Compound & Case & Theory & Remark & Result \\
\hline
amorphous indium gallium zinc oxide with an atomic ratio of In:Ga:Zn = 2:3:1 & O atom (bonded to 1 In, 1 Ga and 1 Zn; to 2 In, 1 Ga and 1 Zn without the defect; 3.19 Å from the defect) at an O vacancy (charge +2; the missing O was bonded to 2 In and 2 Ga; nearest metals Ga at 2.4 Å, In at 2.5 Å, Ga at 2.6 Å, In at 2.9 Å and In at 3.6 Å) & LAK on r2SCAN geometries & such values missed their lab check; a learned potential made the glass & ¹⁷O quadrupole coupling constant (C_Q) 3.62 MHz \\
amorphous ternary oxide containing indium and zinc in a mole ratio of 5 to 1 & O atom (bonded to 3 In and 1 Zn at 2.07 to 2.21 Å), defect-free quenched configuration #6 & r2SCAN with semicore states & such values missed their lab check; a learned potential made the glass & ¹⁷O quadrupole coupling constant (C_Q) 2.85 MHz \\
amorphous indium gallium zinc oxide with an atomic ratio of In:Ga:Zn = 3:2:1 & O atom (bonded to 2 In and 2 Ga at 1.94 to 2.29 Å), defect-free quenched configuration #7 & r2SCAN with semicore states & such values missed their lab check; a learned potential made the glass & ¹⁷O quadrupole coupling constant (C_Q) -2.89 MHz \\
amorphous Ga2O3 & O atom (bonded to 2 Ga; 3.96 Å from the defect) at interstitial H (charge +1; as a hydroxyl; nearest metals Ga at 2.5 Å, Ga at 2.5 Å, Ga at 2.8 Å, Ga at 2.9 Å and Ga at 3.2 Å) & LAK on r2SCAN geometries & such values missed their lab check; a learned potential made the glass; includes a lasting rearrangement of the glass; the sign means little, as η is near 1 & ¹⁷O quadrupole coupling constant (C_Q) -5.09 MHz \\
amorphous In-Zn oxide (In:Zn = 1:2) & O atom (bonded to 4 In at 2.13 to 2.27 Å), defect-free, quenched sample 3 & LAK on r2SCAN geometries & such values missed their lab check; a learned potential made the glass & ¹⁷O quadrupole coupling constant (C_Q) 1.63 MHz \\
amorphous ternary oxide containing indium and gallium in a mole ratio of 2 to 1 & O atom (neighbours Ga at 1.95 Å (which has 5 O), In at 2.11 Å (6 O), In at 2.22 Å (6 O), In at 2.26 Å (6 O); 2.74 Å from the defect) at interstitial H (charge -1; as H on metal; nearest metals In at 1.9 Å, In at 1.9 Å, Ga at 2.6 Å, In at 3.2 Å and Ga at 3.3 Å) & r2SCAN meta-GGA & such values missed their lab check; a learned potential made the glass; usually not the lowest form at this charge; includes a lasting rearrangement of the glass; the sign means little, as η is near 1 & ¹⁷O quadrupole coupling constant (C_Q) 1.89 MHz; EFG asymmetry parameter η 0.98 \\
amorphous ternary oxide containing indium and gallium in a mole ratio of 1 to 5 & O atom (bonded to 1 In and 2 Ga; 2.96 Å from the defect) at an O vacancy (charge 0; the missing O was bonded to 3 Ga; nearest metals Ga at 1.4 Å, Ga at 1.7 Å, Ga at 2.8 Å, Ga at 3.1 Å and Ga at 3.3 Å) & r2SCAN meta-GGA & such values missed their lab check; a learned potential made the glass; includes a lasting rearrangement of the glass & ¹⁷O quadrupole coupling constant (C_Q) 6.62 MHz; EFG asymmetry parameter η 0.84 \\
amorphous ternary oxide containing gallium and zinc in a mole ratio of 1 to 2 & O atom (bonded to 1 Ga and 2 Zn; 2.99 Å from the defect) at interstitial H (charge -1; as H on metal; nearest metals Ga at 1.6 Å, Ga at 2.4 Å, Zn at 3.0 Å, Zn at 3.2 Å and Zn at 3.3 Å) & HSE06 on r2SCAN geometries & such values missed their lab check; a learned potential made the glass; usually not the lowest form at this charge; includes a lasting rearrangement of the glass & ¹⁷O quadrupole coupling constant (C_Q) 5.21 MHz \\